Computed values

[r²SCAN] ordered Na0.5Li0.5Se (P6_3/mmc, No. 194): volume = 22.3 A^3/atom
[PBE] Li16N8Nb2O (R-3, No. 148), biaxially strained by +1.5% in the (11-20) plane: volume = 9.9 A^3/atom